GGA-PBE run on Ni₆BSi₂ in P-62m, No. 189, (0001) biaxial strain, ε = -0.5% finished: average DOS within approximately ±0.2 eV of the Fermi level = 0.448 states/eV per atom, E_strain = 0.228 meV per atom, half-trace of the in-plane stress tensor (compression negative) = -0.796 GPa
GGA-PBE run on ordered PtSi₀.₇₅Ge₀.₂₅ in Pm, No. 6, (001) biaxial strain, ε = +1.5% finished: average DOS within approximately ±0.2 eV of the Fermi level = 0.254 states/eV per atom, E_strain = 4.925 meV per atom, half-trace of the in-plane stress tensor (compression negative) = 3.314 GPa
r²SCAN run on WN in P6₃mc, No. 186 finished: average DOS within approximately ±0.2 eV of the Fermi level = 0.654 states/eV per atom
r²SCAN+D3(BJ) run on Al₂B₂As₃P in P-6m2, No. 187 finished: average DOS within approximately ±0.2 eV of the Fermi level = 0.277 states/eV per atom
GGA-PBEsol run on rock-salt InN, (001) biaxial strain, ε = +1.6% (remark: doubtful) finished: average DOS within approximately ±0.2 eV of the Fermi level = 0.013 states/eV per atom
GGA-PBEsol run on cubic CoZrF₆ finished: average DOS within approximately ±0.2 eV of the Fermi level = 0.929 states/eV per atom, spin polarization around the Fermi energy = -100 %, maximum local spin moment = 2.562 μ_B
r²SCAN+rVV10 run on RuCo₃Ni in R3m, No. 160 finished: average DOS within approximately ±0.2 eV of the Fermi level = 0.996 states/eV per atom, spin polarization around the Fermi energy = -30.44 %, maximum local spin moment = 1.944 μ_B
LDA run on BaCu3O4 in Cmmm finished: average DOS within approximately ±0.2 eV of the Fermi level = 0.371 states/eV per atom
GGA-PBEsol run on MgAu₄Sn in F-43m, No. 216, lattice parameters set to MgCu₄Sn values finished: average DOS within approximately ±0.2 eV of the Fermi level = 0.223 states/eV per atom
r²SCAN run on La3Sc in Imm2, -1.2% uniaxial strain along [010] (remark: doubtful: the average over energy may be far from the value at the Fermi level itself, and can even change the other way) finished: average DOS within approximately ±0.2 eV of the Fermi level = 1.651 states/eV per atom
GGA-PBEsol run on Hf₂TiC₃ in P-3m1, No. 164 finished: average DOS within approximately ±0.2 eV of the Fermi level = 0.148 states/eV per atom
revPBE run on PdAu in R-3m, No. 166 finished: average DOS within approximately ±0.2 eV of the Fermi level = 0.626 states/eV per atom, Fermi velocity averaged over the Fermi surface = 5.093 10⁵ m/s